Calculated properties

Mo(C6H6)2 adsorbed on bare β-Mo2N(001), coverage 0.69 per nm², intact
functional: vdW-DF2
remark: partly dissociated, with a bond stretched by over 18%; the surface is metastable, as it has a lower form
shortest Mo(adsorbate)-N(surface) bond length: 2.08 angstrom